Computed values

Compound; Symmetry; System; Functional; Remark; Result
pristine (111) face of Cu2O; -; ordered monolayer of the thiol C8H18S (R-SH → RS* + H*, R = octyl, H* on a surface anion), molecular coverage 4.84 nm⁻², 3 per periodic cell; BEEF-vdW on rev-vdW-DF2 geometries; "this kind of calculation missed its lab check; such changes were mostly too negative; a non-stoichiometric surface may be more stable; the molecules pull a cation off the surface, and may etch it"; Φ_coated − Φ_uncoated (step in E_vac at zero band bending) -1.48 eV
IGZO (InGaZnO4); P2/m, #10; zinc–zinc defect pair (ZnGa–ZnGa), cation-ordered cell, minimum-energy defect configuration for every charge state; DD-r2SCAN; not checked against measurements; "relaxation volume in charge state -1 with the Fermi level at the valence band maximum 5.9 Å^3; ΔV_rel (q = -1, E_F = E_C) 2.3 Å^3"
Cu (111), bare; -; "reaction [C4H9O3P]H* + RuO4 → [C4H9O3P]ORuO2(OH)* at a full inhibitor layer of butylphosphonic acid (bound by BuPO3H2 → PC4H10O3* + ½ H2; 5.4 per nm²), 1.48 nm² surface unit cell"; rev-vdW-DF2//r2SCAN+rVV10; "not checked against measurements; the adsorbed precursor is ionized, so this holds only at about one per cell"; reaction barrier from the adsorbed state 1.05 eV
rutile SnO2; P42/mnm; interstitial F; DD-RSH-CAM; -; nearest-neighbour F–O distance, charge state -1 2.29 Å
reaction [Ni(H2PO4)(H2O)5]⁺(aq) ⇌ [Ni(HPO4)(H2O)5](aq) + H⁺(aq); -; ligand, in any protonation state: phosphate; PBE0-D3(BJ)/SMD//B3LYP-D4 with 12 explicit outer waters; "the same calculation in ωB97M-V/SMD missed its lab check; the method's mean absolute error on like measurements is 2.2 log units"; −log₁₀ K_a (T = 25 °C) 2.3
gas-phase reaction SiMe3(NEt2) + NH3 → SiMe3(NH2) + HNEt2; -; -; transition-state theory on CCSD(T)//PBE0-D3(BJ); "not checked against measurements; the barrier from the reactants' complex may be much higher"; "log10 of the pseudo-first-order rate coefficient (s⁻¹) at 200 °C under 100 Pa of the co-reactant -14.2; log10 of the pseudo-first-order rate coefficient (s⁻¹) at 300 °C under 100 Pa of the co-reactant -11.4; log10 of the pseudo-first-order rate coefficient (s⁻¹) at 400 °C under 100 Pa of the co-reactant -9.4"
amorphous mixed oxide of indium, gallium and zinc in the atomic proportions 1:1:2; -; "O atom (bonded to 1 In, 1 Ga and 1 Zn; 3.56 Å from the defect) at interstitial H (charge -1; as a hydroxyl; nearest metals In at 2.5 Å, In at 2.6 Å, Zn at 2.6 Å, Zn at 2.8 Å and In at 2.9 Å)"; HSE06 on r2SCAN geometries; "such values missed their lab check; a learned potential made the glass; metals trap two of the electrons, and in HSE06 such forms are almost never as stable as charge +1"; ¹⁷O C_Q 4.92 MHz
bare (0001)-oriented ruthenium surface; -; ordered monolayer of the alkyne C14H26 (R-C≡CH → RCC* + ½ H2, R = dodecyl); optB88-vdW on rev-vdW-DF2 geometries; this kind of calculation missed its lab check; molecular areal density of lowest energy per molecule (candidates 3.97, 4.54 and 5.29) 3.97 molecules/nm²
monoclinic hafnium oxide; P21/c, #14; substitutional arsenic on the hafnium site (AsHf), charge 0, spin 1/2, about C1 symmetry, nucleus: O with 3 Hf at 2.09 to 2.20 Å and 1 As at 2.40 Å, 2.4 Å from the atom with the most spin; r2SCAN on HSE06 geometries; "this charge is never the stable one; in a test radical the isotropic part was over 25% off the all-electron value"; "¹⁷O A_iso -29.3 MHz; anisotropic ¹⁷O hyperfine coupling constant b (A∥ = a + 2b) -9.79 MHz"
amorphous SiO2 with a surface OH density of 4.1 nm⁻²; -; reaction O-H* + WF6 → O-WF5* + HF (first ligand exchange), 1.45 nm² surface cell; transition-state theory on r2SCAN+rVV10; "this method missed its lab check on barriers; one patch of a glass that a learned potential made; the products lie above the transition state"; "log_10 r for barrier crossing from the gas phase (r in s⁻¹ per unoccupied site, p = 1 Torr, T = 100 °C) 0.9; log_10 r for barrier crossing from the gas phase (r in s⁻¹ per unoccupied site, p = 1 Torr, T = 200 °C) 0.9; log_10 r for barrier crossing from the gas phase (r in s⁻¹ per unoccupied site, p = 1 Torr, T = 300 °C) 1.0; log_10 r for barrier crossing from the gas phase (r in s⁻¹ per unoccupied site, p = 1 Torr, T = 400 °C) 1.0; base-10 logarithm of the forward reaction rate constant (s⁻¹) from the adsorbed complex at 100 °C 4.6; base-10 logarithm of the forward reaction rate constant (s⁻¹) from the adsorbed complex at 200 °C 6.1"
wurtzite gallium nitride; -; substitutional potassium on the gallium site (KGa), total magnetic moment 1 μB for q = -1 and 0 μB for q = -2; r²SCAN; such values missed their lab check; "luminescence band width at 0 K for capture of an electron by the defect with charge -1 0.39 eV; emission FWHM at 0 K for hole capture in charge state -2 0.28 eV"
wurtzite-structure GaN with an overall cation-site Sc fraction of 16.7% and the dopants filling adjacent cation layers along c in turn; -; σ = 0, Ga40Sc8N48 supercell; r²SCAN; the same calculation in r2SCAN+rVV10 missed its lab check; "ε_∞ perpendicular to c 5.64; ε_∞ parallel to c 5.68"
bimolecular gas-phase O-transfer step from Ru(C6H6) + N2O to RuO(C6H6) + N2; -; -; ωB97X-D3(BJ) (ωB97X-V for some structures); -; "transition-state entropy at 298 K and 1 bar (relative to the separated reactants, triplet path, step 2 of 2) -136.8 J/(mol K); zero-point contribution to the transition-state enthalpy (relative to the separated reactants, triplet path, step 2 of 2) -3.9 kJ/mol"
α-germanium telluride; R3m, #160; substitutional boron on the germanium site (BGe), Δμ_i = 0 for all elements, relative to the elemental phases; rev-vdW-DF2 with HSE06 band edges; not checked against measurements; "formation energy (E_F = E_g/2) 2.54 eV; thermodynamically stable charge state at E_F = E_VBM + E_g/2 1 e"
Si44N62H26 supercell representing amorphous SiN:H with 20 at% H; -; reaction Si-N + NH3 → Si-NH2 + H-N of one molecule with one Si-N bond, at one 1.79 Å bond picked for a low transition state and for a low product, with the attacked Si bonded to 1 H and 3 N, and the leaving N to 1 H and 2 Si at angles of 109° and 136° to the bond, before the molecule comes; r2SCAN+rVV10; the glass is a bond-switching model; "atoms-in-molecules (AIM) charge on the Si undergoing attack 3.00 e; net Bader charge on the departing N -1.95 e"
silicon-I; -; tantalum at an interstitial site (Ta_{i}), charge +1, spin 1, about C3v symmetry, nucleus: Si with 4 Si at 2.34 to 2.35 Å, 4.54 Å from the atom with the most spin, mean of 6 alike; HSE; "the ground state is unsure; sensitive to the k-mesh"; "∫(ρ↑ − ρ↓) dV over the atom's Voronoi cell 0.005 electrons; spin-up minus spin-down s occupation in the atom's PAW sphere 0.001 electrons; atomic d spin population ρ_d (PAW sphere) 0.001 electrons"